Formula, Symmetry, Case, Method, Remark, Result
ordered Ta0.5Nb0.5N, #189, -, PBEsol, -, "near-Fermi-level density of states (DOS, window half-width ≈ 0.4 eV) 0.113 states/eV per atom; Hill shear modulus 244.1 GPa; Hill-averaged Young's modulus 594.6 GPa; stiffness matrix element C11 641.8 GPa; stiffness matrix element C12 216.8 GPa; stiffness matrix element C13 153.5 GPa"
ScCdNi4, #216, -1% [001] uniaxial strain, MACE-MPA-0 (machine-learned potential), -, V/N 13.6 Å³ per atom
SnBi2Se2Te2, #160, +0.8% isotropic strain within the (0001) plane, GFN1-xTB (tight binding), without LO-TO splitting, highest optical phonon frequency at Γ 200 cm-1
Li2HgCl4, #121, under 0.5 GPa, r2SCAN, -, theoretical electronic band gap 3.38 eV
AgHg2AlSe3S, #8, -, PBEsol, -, softest optical mode frequency at q = 0 (negative if unstable) 22.41 cm-1
Nb3Se, #223, -, PET-OMAD-S (machine-learned potential), -, V/N 16.6 Å³ per atom
CdInGaTe2S2, #1, with the lattice vectors of ZnInGaTe2S2, r2SCAN, -, low-frequency dielectric constant 10.7
LiBGeO4, I-4, on the lattice of LiBSiO4, optPBE-vdW, -, theoretical lowest direct band-gap energy E_dir 5.061 eV
La2PtPb3, #44, -, HSE06, -, "near-Fermi-level density of states (DOS, window half-width ≈ 0.2 eV) 0.446 states/eV per atom"
Ga4NP2As, #121, +3.6% shear deformation between [110] and [001], HSE06, -, ⟨d_NN⟩ 2.136 Å; shortest bond length from N to its first coordination sphere 1.986 Å; longest N–neighbour distance in the first coordination sphere 2.012 Å
CsCdSb, #194, -, HSE06, -, V/N 41.1 Å³ per atom
ordered In0.2Ga0.8P, #44, -, LDA, -, theoretical lowest direct band-gap energy E_dir 1.112 eV
PtRh2Ga, #65, -, HSE03, -, theoretical electronic band gap 0.00 eV
Ta2CN, #156, -, TPSS, -, "near-Fermi-level density of states (DOS, window half-width ≈ 0.2 eV) 0.574 states/eV per atom; average Fermi velocity 3.465 10⁵ m/s"
BaSr2Mg, #99, -, PET-OMAD-S (machine-learned potential), -, Hill shear modulus 8.08 GPa; Hill-averaged Young's modulus 19.90 GPa; stiffness matrix element C11 23.40 GPa; stiffness matrix element C12 5.94 GPa; stiffness matrix element C13 9.96 GPa; stiffness matrix element C33 14.23 GPa
Zr3Pd4Bi2As2, I-42m, -, LDA, -, average electron effective mass 0.23 m0